{"formula": "CuAlCl4 (cuprous aluminum tetrachloride)", "sg": "I-4, tetragonal", "xc": "GGA-PBEsol", "static dielectric constant": 4.5}
{"formula": "GaAl3As4", "sg": "P3m1", "xc": "GGA-PBEsol", "remark": "doubtful", "static dielectric constant": 12.4}